DFT results

transition-state theory on HSE06-D3(BJ)//r2SCAN+rVV10 predicts that the reaction [C2H3O2]* + Hf(MeCp)2Me2 → Me* + [C2H3O2]Hf(MeCp)2Me (Hf(MeCp)2Me2 = dimethylbis(methylcyclopentadienyl)hafnium) at a full inhibitor layer of acetic acid (bound by AcOH + OH* → C2H3O2* + H2O; 3.4 per nm²), less one molecule per cell, on a-SiO<sub>2</sub> (4.1 OH/nm²) (1.45 nm² cell, gas at 10 Pa) (remark: not checked against measurements; from a constrained structure, not a true saddle; one patch of a glass that a learned potential made; the slab has a lower form; with estimated vibrations) has a base-10 logarithm of the unimolecular rate constant from the adsorbed state in s⁻¹ at 250 °C of -1.6.
transition-state theory on rev-vdW-DF2//r2SCAN+rVV10 predicts that the reaction Ru(C5H5)* + H2 → RuH* + CpH on amorphous Si3N4 with 4.3 NH2 and 4.3 NH per nm², carrying the product of N-H* + RuCp2 → N-Ru(C5H5)* + CpH (1.16 nm² cell, gas at 10 Pa) (remark: not checked against measurements; from a constrained structure, not a true saddle; its edge-sharing tetrahedra may be unusually reactive; one patch of a glass that a learned potential made; the reference surface relaxed to a lower form; the slab has a lower form; the surface rearranged as it relaxed; with estimated vibrations) has a base-10 logarithm of the unimolecular rate constant from the adsorbed state in s⁻¹ at 250 °C of 5.9.